Simulation summary

compound & symmetry & system & lab value & theory & remark & result \\
\hline
Nb2WVO8 & Cmm2 & (010) surface, 3.4 Å film & - & revPBE & not the ground state & density of states within about 0.2 eV of the Fermi level 0.345 states/eV per atom; spin polarisation near the Fermi level 35.55 %; largest spin moment on one atom 2.513 μB \\
Ru2CuAl & Pmn21 & (100) surface, 4.3 Å film & - & PW91 & doubtful & density of states within about 0.2 eV of the Fermi level 0.486 states/eV per atom \\
Ag2CuAl2 & Immm & (001) surface, 20.4 Å film & - & AM05 & doubtful & density of states within about 0.2 eV of the Fermi level 0.391 states/eV per atom \\
(11$\bar{2}$0)-oriented MnCu surface & R$\bar{3}$m, No. 166 & 5.1 Å thick film & - & DFT (PBE) & not the ground state & density of states within about 0.2 eV of the Fermi level 0.812 states/eV per atom; spin polarisation near the Fermi level -26.03 %; largest spin moment on one atom 3.812 μB \\
TaSeS & R3m, No. 160 & sheet, 3 monolayers & - & DFT-LDA & - & density of states within about 0.2 eV of the Fermi level 0.666 states/eV per atom \\
(1 1 1)-oriented palladium surface & Fm$\bar{3}$m, No. 225 & 6.7 Å thick film & - & optB86b-vdW & - & density of states within about 0.2 eV of the Fermi level 2.421 states/eV per atom \\
cobalt & Fd$\bar{3}$m, No. 227 & - & Co (phase not stated): ordered moment 1.71 μB (for Co, net of 3d and 4s parts, neutron diffraction) & DFT (PBEsol) & - & density of states within about 0.2 eV of the Fermi level 1.211 states/eV per atom; spin polarisation near the Fermi level -71.58 %; largest spin moment on one atom 1.809 μB \\
NiO & Fm-3m & - & ordered moment 1.81 μB (single crystal, for Ni, form factor extrapolated to Q = 0, neutron diffraction) & vdW-DF-cx & not the ground state & density of states within about 0.2 eV of the Fermi level 0.823 states/eV per atom; mean Fermi velocity 3.196 10⁵ m/s; spin polarisation near the Fermi level -13.91 %; largest spin moment on one atom 1.222 μB \\
(10$\bar{1}$0)-oriented Ti$_3$CN$_2$ surface & P$\bar{3}$m1, No. 164 & 5.2 Å thick film & - & DFT (PBE) & - & density of states within about 0.2 eV of the Fermi level 0.505 states/eV per atom \\
ThPd$_2$H$_2$ & P6/mmm, No. 191 & - & - & DFT (PBEsol) & - & density of states within about 0.2 eV of the Fermi level 0.440 states/eV per atom \\
Ni3In2Sb2 & Cm & (010) surface, 6.1 Å film & - & DFT-LDA & - & density of states within about 0.2 eV of the Fermi level 0.624 states/eV per atom \\
LuAuGe & P63mc & - & - & DFT (PBE) & doubtful & density of states within about 0.2 eV of the Fermi level 0.126 states/eV per atom \\
indium & I$\bar{4}$3d, No. 220 & - & - & r2SCAN meta-GGA & - & density of states within about 0.2 eV of the Fermi level 0.478 states/eV per atom \\
(1 1 0)-oriented ZrVMnOs surface & F$\bar{4}$3m, No. 216 & 8.8 Å thick film & - & DFT (PBE) & doubtful & density of states within about 0.2 eV of the Fermi level 1.084 states/eV per atom \\
(0 1 0)-oriented CoCuSi$_2$ surface & Pmn2$_1$, No. 31 & 10.4 Å thick film & - & rSCAN & - & density of states within about 0.2 eV of the Fermi level 0.358 states/eV per atom \\
B2 PtAl & - & - & - & PW91+SOC & - & density of states within about 0.2 eV of the Fermi level 0.339 states/eV per atom \\
GeSi2C2Sn & I-4m2 & - & - & DFT (PBEsol) & - & density of states within about 0.2 eV of the Fermi level 0.185 states/eV per atom \\
(11$\bar{2}$0)-oriented RuPdSi$_4$ surface & R$\bar{3}$m, No. 166 & 4.0 Å thick film & - & DFT (PBE) & - & density of states within about 0.2 eV of the Fermi level 0.313 states/eV per atom \\
(1 0 0)-oriented C54 titanium disilicide surface & - & 7.2 Å thick film & - & DFT (PBE) & - & density of states within about 0.2 eV of the Fermi level 0.670 states/eV per atom \\
Ag$_2$Al$_3$ & - & (001) film, thickness ≈ 10 Å, indices referred to the ordered cell, Ga substituted for the outermost Al & - & DFT (PBE) & doubtful & density of states within about 0.2 eV of the Fermi level 0.440 states/eV per atom \\
B2 CoGa & Pm-3m & - & - & DFT (PBEsol) & - & density of states within about 0.2 eV of the Fermi level 0.645 states/eV per atom; mean Fermi velocity 2.635 10⁵ m/s \\
(3 1 1)-oriented fcc copper surface & - & 10.8 Å thick film & - & DFT-LDA & - & density of states within about 0.2 eV of the Fermi level 0.291 states/eV per atom \\
(1 0 0)-oriented WMoC$_2$ surface & Imm2, No. 44 & 5.8 Å thick film & - & DFT (PBE) & - & density of states within about 0.2 eV of the Fermi level 0.585 states/eV per atom \\
CuFeI$_4$ & P2/m, No. 10 & - & - & rev-vdW-DF2 & - & density of states within about 0.2 eV of the Fermi level 1.024 states/eV per atom; spin polarisation near the Fermi level -29.57 %; largest spin moment on one atom 3.413 μB \\